crystal & space group & system & method & remark & result \\
\hline
Ba4SiGe3 & Cm & -1.6% uniaxial strain along [010] & DFT-r2SCAN & - & longest Ge bond length in the first coordination shell 2.633 angstrom; mean ε_trans 0.282 % \\
WMo2S2Se4 & Cm & - & r²SCAN+D3(BJ) & - & calculated Eg (direct) 1.405 eV \\
KAgTlAlS4 & I-4 & - & PET-OMat-S (machine-learned potential) & without LO-TO splitting & top zone-centre optical mode 398 cm-1 \\
CsInVCl6 & P312 & ++−− spin pattern & r²SCANh & - & calculated VBM–CBM gap 2.18 eV \\
Al2Se3S2 & Cm & uniaxial strain ∥ [010]: +2%, transverse dimensions constant & r²SCAN0 & - & calculated VBM–CBM gap 3.65 eV \\
CrGa12 & Im-3 & - & vdW-DF3-opt2 & - & near-Fermi-level density of states (DOS, window half-width ≈ 0.4 eV) 0.418 states/eV per atom \\
Y2HfScZn12 & P-6m2 & - & DFT-PBEsol & - & near-Fermi-level density of states (DOS, window half-width ≈ 0.4 eV) 0.444 states/eV per atom \\
Ga3Al5P7As & R3m & - & DFT-HSE06 & - & calculated Eg (direct) 2.709 eV \\
Pb3SnSe2Te2 & P4mm & - & PET-OMat-S (machine-learned potential) & without LO-TO splitting & top zone-centre optical mode 137 cm-1 \\
MoNi3Si5 & P3m1 & - & DFT-PBEsol & - & formation enthalpy -0.36 eV/atom \\
ordered ZrCo2Mg0.5Zn0.5 & Amm2 & - & PET-OMat-S (machine-learned potential) & - & G_VRH 55.56 GPa; VRH-averaged elastic modulus E 146.7 GPa; Poisson's ratio (Voigt–Reuss–Hill average) 0.320; longitudinal wave velocity of the polycrystalline aggregate 5.326 km s⁻¹; polycrystalline shear wave velocity 2.741 km s⁻¹; ΘD (elastic) 376.9 K \\
Cu2CrCl6 & R3 & in the Cu2MoCl6 lattice & r²SCAN+D3(BJ) & doubtful & spin polarization P close to the Fermi level -78.75 % \\
In7GaP5As3 & P3m1 & - & DFT-HSE06 & - & calculated VBM–CBM gap 0.89 eV \\
Ti3S3Se2Te & P3m1 & - & GFN1-xTB (tight binding) & doubtful: it relaxed to a cell whose proportions differ from the given one's by over 8% & mean atomic volume 17.9 Å^3/atom \\
PbH3BrClF & Pnma & at a pressure of 2 GPa & rVV10 & - & mean atomic volume 17.2 Å^3/atom \\
W2RuCo5 & Amm2 & ε_[010] = -3%, uniaxial & r²SCAN+rVV10 & - & near-Fermi-level density of states (DOS, window half-width ≈ 0.2 eV) 0.845 states/eV per atom \\